First-principles data

We ran rev-vdW-DF2 on the band of the bend of OH bonded to Hf and Si (mixed with the Si-O stretch of OH bonded to Si; bend of OH bonded to Si; 2 modes per cell) at the reacting site before the step Hf-O-H* + Zr(NMe2)4 → Hf-O-Zr(NMe2)3* + HNMe2 (earlier: HfCl4 binds at O-H and loses Cl as HCl, then H2O replaces the grafted group's Cl with OH, releasing HCl (three times)) on hydroxylated (101) face of α-cristobalite SiO2 with 4.9 OH nm⁻² present as single silanols (1.6 nm² cell) (remark: such values missed their lab check in r2SCAN+rVV10) and found that its mean harmonic wavenumber weighted by IR intensity is 981 cm⁻¹.
We ran r2SCAN+rVV10 on r2SCAN geometries on one impact of a neutral 25 eV Ar atom on hydroxylated (-111) surface of monoclinic HfO2, with 2.3 terminal and 2.3 bridging OH per nm², after 4.6 OH per nm² have been exchanged for F (incident along the normal, aimed at a point 0.1 Å from the highest Hf atom, on a line that passes 1.88 Å from F 0.6 Å above the top and 0.10 Å from Hf 0.4 Å below the top, slab at 0 K) (remark: not checked against measurements; one trajectory, not a mean; too near zero to tell its sign) and found that its permanent energy change of the relaxed substrate and any sputtered or scattered species at rest, referenced to the unbombarded substrate and free projectile is 0.03 eV.